TS of the ligand exchange SnCl2(g) + Si2H6(g) → SnHCl(g) + SiH3SiH2Cl(g), singlet reaction channel by ωB97X-D3(BJ) → Sn-Cl distance (breaking bond) 2.55 Å, Sn-Cl Mayer bond order (breaking bond) 0.55, Si-H distance (breaking bond) 1.71 Å, Si-H Mayer bond order (breaking bond) 0.45, Sn-H distance (forming bond) 1.89 Å, Sn-H Mayer bond order (forming bond) 0.47